Calculated properties

Calculations on Ca2VWO6 in P21/c, monoclinic with r²SCAN yield a net spin moment of 0.00 μB/atom.

Calculations on Mg4GeN4 in P-1 with r²SCAN yield a net spin moment of 0.00 μB/atom.

Calculations on Sc5Se4S in R-3m, rhombohedral with r²SCAN+rVV10 yield a net spin moment of 0.00 μB/atom.

Calculations on MgHg2CdTe4 in I-42m, tetragonal with HSE06+D3 yield a net spin moment of 0.00 μB/atom.

With HSE06+D3, we obtain for Pb23SnO24 in Amm2, orthorhombic a net spin moment of 0.00 μB/atom.

Calculations on PbMg7Cd8Te8Se8 in P1 with HSEsol yield a net spin moment of 0.00 μB/atom.

With HSE06, we obtain for Ba8Ca7La8Bi8ZnO48 in C2/m a net spin moment of 0.00 μB/atom.

Calculations on CaMg7Zn4O12 in P3m1 with r²SCANh yield a net spin moment of 0.00 μB/atom.

Calculations on FeV2Se5 in P-1, triclinic with r²SCAN+rVV10 (remark: the magnetic order is undecided) yield a net spin moment of 0.26 μB/atom.

Calculations on Tl3BiTe in P21/m, monoclinic with r²SCAN+rVV10 yield a net spin moment of 0.00 μB/atom.

Calculations on Ga2Ti7O6 in C2/m, monoclinic with r²SCAN yield a net spin moment of 0.00 μB/atom.

Calculations on Ag2HgGeSe2S2 in P1, triclinic with r²SCAN+rVV10 yield a net spin moment of 0.00 μB/atom.

Calculations on Ru4Si3 in Pnma, orthorhombic with r²SCAN yield a net spin moment of 0.00 μB/atom.

With HSE06+D3, we obtain for TlIn7Sb24S48 in Cm, monoclinic a net spin moment of 0.00 μB/atom.

With r²SCAN, we obtain for TiTaN in P2/m, monoclinic a net spin moment of 0.00 μB/atom.

Calculations on Cs24LaPr7O24 in Cm, monoclinic with r²SCAN0 (remark: 4f moments left out) yield a net spin moment of 0.00 μB/atom.